Crystal, System, Method, Remark, IIR per cell (E ⊥ surface) [km/mol]
"hydroxylated α-cristobalite SiO₂(101) (single silanols, 4.9 OH/nm²)", "band of the Si-O stretch of OH bonded to Si (the lower in wavenumber of 2 such; one mode per cell) at the reacting site after the step O-H* + Mo(NtBu)2(NMe2)2 → O-Mo(NtBu)2(NMe2)* + HNMe2, supercell cross-section 1.6 nm²", rev-vdW-DF2, not checked against measurements; the product may have lower forms, 38